Calculated properties

Pnma PtSi(100) on I4mm Pb2ZrTiO6(110) [perovskite (100)] was studied in r2SCAN+rVV10, where its shortest interatomic distance across the interface equals 1.67 Å and its dipole potential step across the interface equals 1.90 eV.

Within r2SCAN with hybrid band edges, GaN with an a-BaTiO$_{3}$ overlayer (remark: a learned potential made the glass; this method failed a lab check: barrier for electrons) is found to have a ΔE$_{c}$ (BaTiO$_{3}$ minus GaN) of 1.904 eV.